DFT results

CaMnSSe (Cm), +0.8% [100] uniaxial strain by PET-OMat-S (machine-learned potential) => E_strain 0.318 meV/atom, stress along the uniaxial loading direction (positive for tension) 0.553 GPa